First-principles data

| Crystal | Symmetry | Method | Result |
|---|---|---|---|
| Cr3Ga | Pm-3n | r2SCAN | Cr root mean square displacement (1D RMSD) at 298 K 0.077 Å; Ga root mean square displacement (1D RMSD) at 298 K 0.074 Å |
| Na2Zn(SeO4)2·2H2O | P-1 | r2SCAN | Na root mean square displacement (1D RMSD) at 298 K 0.146 Å; Zn root mean square displacement (1D RMSD) at 298 K 0.106 Å; H root mean square displacement (1D RMSD) at 298 K 0.165 Å; Se root mean square displacement (1D RMSD) at 298 K 0.092 Å; O root mean square displacement (1D RMSD) at 298 K 0.120 Å |
| alpha-RbN3 | - | r2SCAN | Rb root mean square displacement (1D RMSD) at 298 K 0.154 Å; N root mean square displacement (1D RMSD) at 298 K 0.168 Å |
| orthorhombic Ca3SrTe4 | Cmmm | r2SCAN+rVV10 | Sr root mean square displacement (1D RMSD) at 298 K 0.104 Å; Ca root mean square displacement (1D RMSD) at 298 K 0.110 Å; Te root mean square displacement (1D RMSD) at 298 K 0.101 Å |
| Bi2Se3 | P-3m1 | r2SCAN+rVV10 | Bi root mean square displacement (1D RMSD) at 298 K 0.112 Å; Se root mean square displacement (1D RMSD) at 298 K 0.106 Å |
| orthorhombic In2Ca3P4 | Pnnm | r2SCAN | Ca root mean square displacement (1D RMSD) at 298 K 0.109 Å; In root mean square displacement (1D RMSD) at 298 K 0.091 Å; P root mean square displacement (1D RMSD) at 298 K 0.093 Å |
| orthorhombic HfY2S5 | Pnma | r2SCAN | Y root mean square displacement (1D RMSD) at 298 K 0.081 Å; Hf root mean square displacement (1D RMSD) at 298 K 0.072 Å; S root mean square displacement (1D RMSD) at 298 K 0.080 Å |
| rhombohedral InS | R3m | r2SCAN+rVV10 | In root mean square displacement (1D RMSD) at 298 K 0.171 Å; S root mean square displacement (1D RMSD) at 298 K 0.112 Å |
| pyrochlore Ti2Er2O7 | - | r2SCAN | Er root mean square displacement (1D RMSD) at 298 K 0.115 Å; Ti root mean square displacement (1D RMSD) at 298 K 0.097 Å; O root mean square displacement (1D RMSD) at 298 K 0.077 Å |
| hexagonal DyCoC6N6 | P63/mmc | r2SCAN | Dy root mean square displacement (1D RMSD) at 298 K 0.086 Å; Co root mean square displacement (1D RMSD) at 298 K 0.087 Å; C root mean square displacement (1D RMSD) at 298 K 0.123 Å; N root mean square displacement (1D RMSD) at 298 K 0.165 Å |
| cubic Al13Mn4Si4 | F-43m | r2SCAN | Mn root mean square displacement (1D RMSD) at 298 K 0.064 Å; Al root mean square displacement (1D RMSD) at 298 K 0.087 Å; Si root mean square displacement (1D RMSD) at 298 K 0.073 Å |
| B8 AlP | - | r2SCAN | Al root mean square displacement (1D RMSD) at 298 K 0.089 Å; P root mean square displacement (1D RMSD) at 298 K 0.077 Å |
| rhombohedral AlInF6 | R-3 | r2SCAN | In root mean square displacement (1D RMSD) at 298 K 0.079 Å; Al root mean square displacement (1D RMSD) at 298 K 0.079 Å; F root mean square displacement (1D RMSD) at 298 K 0.108 Å |
| orthorhombic InAgSbSe4 | Imma | r2SCAN+rVV10 | Ag root mean square displacement (1D RMSD) at 298 K 0.163 Å; In root mean square displacement (1D RMSD) at 298 K 0.149 Å; Sb root mean square displacement (1D RMSD) at 298 K 0.134 Å; Se root mean square displacement (1D RMSD) at 298 K 0.136 Å |
| rhombohedral NiTi3V2P6O24 | R3 | r2SCAN+U | Ni root mean square displacement (1D RMSD) at 298 K 0.070 Å; Ti root mean square displacement (1D RMSD) at 298 K 0.063 Å; V root mean square displacement (1D RMSD) at 298 K 0.070 Å; P root mean square displacement (1D RMSD) at 298 K 0.063 Å; O root mean square displacement (1D RMSD) at 298 K 0.093 Å |
| Bi8Te9 | R-3m | r2SCAN+rVV10 | Bi root mean square displacement (1D RMSD) at 298 K 0.122 Å; Te root mean square displacement (1D RMSD) at 298 K 0.108 Å |
| orthorhombic TaOF3 | Cmcm | r2SCAN+rVV10 | Ta root mean square displacement (1D RMSD) at 298 K 0.071 Å; O root mean square displacement (1D RMSD) at 298 K 0.096 Å; F root mean square displacement (1D RMSD) at 298 K 0.121 Å |
| tetragonal NaCsSe | P4/nmm | r2SCAN+rVV10 | Cs root mean square displacement (1D RMSD) at 298 K 0.157 Å; Na root mean square displacement (1D RMSD) at 298 K 0.144 Å; Se root mean square displacement (1D RMSD) at 298 K 0.131 Å |
| orthorhombic RhNbSi | Pnma | r2SCAN | Nb root mean square displacement (1D RMSD) at 298 K 0.058 Å; Rh root mean square displacement (1D RMSD) at 298 K 0.055 Å; Si root mean square displacement (1D RMSD) at 298 K 0.061 Å |
| Heusler Ni2MnSn | Fm-3m | r2SCAN | Ni root mean square displacement (1D RMSD) at 298 K 0.112 Å; Mn root mean square displacement (1D RMSD) at 298 K 0.089 Å; Sn root mean square displacement (1D RMSD) at 298 K 0.093 Å |
| cubic Ni3Zr3Sb4 | I-43d | r2SCAN | Zr root mean square displacement (1D RMSD) at 298 K 0.077 Å; Ni root mean square displacement (1D RMSD) at 298 K 0.074 Å; Sb root mean square displacement (1D RMSD) at 298 K 0.069 Å |
| NaBa3PdO6 | R-3c | r2SCAN | Na root mean square displacement (1D RMSD) at 298 K 0.102 Å; Ba root mean square displacement (1D RMSD) at 298 K 0.083 Å; Pd root mean square displacement (1D RMSD) at 298 K 0.063 Å; O root mean square displacement (1D RMSD) at 298 K 0.091 Å |
| YGeF7 | P21 | r2SCAN | Y root mean square displacement (1D RMSD) at 298 K 0.072 Å; Ge root mean square displacement (1D RMSD) at 298 K 0.070 Å; F root mean square displacement (1D RMSD) at 298 K 0.119 Å |
| orthorhombic VMnNaO4 | Pnma | r2SCAN+U | Na root mean square displacement (1D RMSD) at 298 K 0.131 Å; Mn root mean square displacement (1D RMSD) at 298 K 0.112 Å; V root mean square displacement (1D RMSD) at 298 K 0.078 Å; O root mean square displacement (1D RMSD) at 298 K 0.110 Å |
| orthorhombic AgSH | Aem2 | r2SCAN+rVV10 | Ag root mean square displacement (1D RMSD) at 298 K 0.200 Å; H root mean square displacement (1D RMSD) at 298 K 0.274 Å; S root mean square displacement (1D RMSD) at 298 K 0.209 Å |
| PbMgF6 | R-3 | r2SCAN | Pb root mean square displacement (1D RMSD) at 298 K 0.090 Å; Mg root mean square displacement (1D RMSD) at 298 K 0.097 Å; F root mean square displacement (1D RMSD) at 298 K 0.125 Å |
| tetragonal TiHfBa2O6 | P4mm | r2SCAN | Ba root mean square displacement (1D RMSD) at 298 K 0.075 Å; Hf root mean square displacement (1D RMSD) at 298 K 0.053 Å; Ti root mean square displacement (1D RMSD) at 298 K 0.062 Å; O root mean square displacement (1D RMSD) at 298 K 0.082 Å |
| Sr3CoIrO6 | C2/c | r2SCAN+U | Sr root mean square displacement (1D RMSD) at 298 K 0.077 Å; Co root mean square displacement (1D RMSD) at 298 K 0.094 Å; Ir root mean square displacement (1D RMSD) at 298 K 0.058 Å; O root mean square displacement (1D RMSD) at 298 K 0.089 Å |
| elpasolite CrKCs2F6 | - | r2SCAN+U | Cs root mean square displacement (1D RMSD) at 298 K 0.129 Å; K root mean square displacement (1D RMSD) at 298 K 0.109 Å; Cr root mean square displacement (1D RMSD) at 298 K 0.090 Å; F root mean square displacement (1D RMSD) at 298 K 0.140 Å |
| monoclinic Ba2GeTe2Se2 | P21/m | r2SCAN+rVV10 | Ba root mean square displacement (1D RMSD) at 298 K 0.128 Å; Ge root mean square displacement (1D RMSD) at 298 K 0.112 Å; Te root mean square displacement (1D RMSD) at 298 K 0.139 Å; Se root mean square displacement (1D RMSD) at 298 K 0.121 Å |
| monoclinic Ga3InO6 | Cm | r2SCAN | In root mean square displacement (1D RMSD) at 298 K 0.068 Å; Ga root mean square displacement (1D RMSD) at 298 K 0.078 Å; O root mean square displacement (1D RMSD) at 298 K 0.085 Å |
| SmRh4B4 | P42/nmc | r2SCAN | Sm root mean square displacement (1D RMSD) at 298 K 0.069 Å; Rh root mean square displacement (1D RMSD) at 298 K 0.066 Å; B root mean square displacement (1D RMSD) at 298 K 0.082 Å |